First-principles data

[DFT (PBE)] ordered Sn0.25Si0.25Ge0.5 (space group R3m, rhombohedral): volume per atom = 26.0 Å3/atom
[RPBE] IrCu (space group R-3m), started as CuPt type: enthalpy of formation = 0.11 eV per atom
[DFT (PBE)] HfWVC3 (space group P-3m1, trigonal), at a pressure of 15 GPa: volume per atom = 10.1 Å3/atom
[DFT (PBEsol)] CsMnI3 (space group P63/mmc, hexagonal): conduction-band effective mass = 1.12 m_0
[DFT (PBE)] cubic BaZrO3, biaxial ε∥ = -2.25%, (001) plane: E_strain = 17.36 meV/atom, average of the two in-plane principal stresses (tension taken as positive) = -8.300 GPa
[GFN1-xTB (tight binding)] Ga4AlNAs4 (space group I-4m2): single-crystal elastic constant C44 = 35.60 GPa, Poisson's ratio (Voigt–Reuss–Hill average) = 0.298, Vickers hardness HV from an empirical formula = 4.528 GPa, vL (polycrystal) = 4.601 km/s, transverse sound velocity vt of the polycrystalline aggregate = 2.469 km/s, θD from elastic constants = 297.9 K
[PBE+D3(BJ)] AgH4GaO4 (space group P2/m, monoclinic), at a pressure of 1 GPa: calculated energy gap = 0.99 eV
[DFT (PBE)] Pb3ZrTi2O9 (space group Pm, monoclinic), ε_[001] = -1.6%, uniaxial: calculated energy gap = 1.94 eV
[SevenNet-l3i5 (machine-learned potential)] 4H-SnS2 (space group P63mc) (remark: doubtful: it includes the strain energy of another functional's geometry): enthalpy of formation = -0.36 eV per atom [experiment: SnS2 (P-3m1): formation enthalpy -0.577 eV/atom (298 K)]
[LDA (VWN)] Li2TaNbO6 (space group R-3, rhombohedral), at a pressure of 8 GPa: calculated Eg (direct) = 2.975 eV
[SevenNet-l3i5 (machine-learned potential)] Cd3B2Sn3C2 (space group P-6m2, hexagonal), biaxial ε∥ = +1.6%, (0001) plane: E_strain = 4.222 meV/atom, average of the two in-plane principal stresses (tension taken as positive) = 2.276 GPa
[DFT-LDA] NiW3 (space group Fm-3m, cubic) (remark: without LO-TO splitting): highest Γ-point phonon frequency = 193 cm⁻¹
[DFT-LDA] In2O (space group Pn-3m), at 2 GPa: near-Fermi-level density of states (DOS, window half-width ≈ 0.2 eV) = 0.480 states/eV per atom
[PET-OMat-S (machine-learned potential)] GeHfCSn (space group R3m), at 1 GPa: volume per atom = 20.9 Å3/atom
[DFT (PBE)] ordered In0.5Ga0.5N (space group Cm, monoclinic), uniaxial [010] strain of +1.5%, laterally clamped: mh* (harmonic average over directions) = 0.133 m_0, E_strain = 2.157 meV/atom, uniaxial tensile stress (negative in compression) = 3.491 GPa
[DFT (PBEsol)] TiSiN2O (space group Cc, monoclinic), ε_[001] = +0.5%, uniaxial: longest center-to-vertex distance in the Ti coordination polyhedron = 1.928 Å, average transverse strain = -0.146 %
[r²SCAN+rVV10] Pb2SnGeF8 (space group P4mm, tetragonal): mh* (harmonic average over directions) = 2.993 m_0
[DFT (r2SCAN)] AuCu3-type YSn3 (space group Pm-3m, cubic): volume per atom = 25.9 Å3/atom
[DFT (PBE)] CaCdC2O6 (space group R-3, rhombohedral): enthalpy of formation = -1.84 eV per atom
[rigid-ion Morse (force field)] TiSnSi2O8 (space group P-4m2, tetragonal): volume per atom = 21.2 Å3/atom
[LAK] ordered InP0.5As0.5 (space group P-4m2, tetragonal), biaxial ε∥ = +3%, (001) plane (remark: without LO-TO splitting): highest Γ-point phonon frequency = 278 cm⁻¹
[AM05] Sc2GaN3 (space group I4/mmm) (remark: doubtful: it includes the strain energy of another functional's geometry): enthalpy of formation = -1.49 eV per atom
[DFT-LDA] RbSbF6 (space group R-3, rhombohedral): calculated Eg (direct) = 4.714 eV
[DFT (r2SCAN)] Cu2PbGeS4 (space group I-4, tetragonal), biaxial ε∥ = +2.4%, (001) plane: mh* (harmonic average over directions) = 0.838 m_0, E_strain = 3.898 meV/atom, average of the two in-plane principal stresses (tension taken as positive) = 1.160 GPa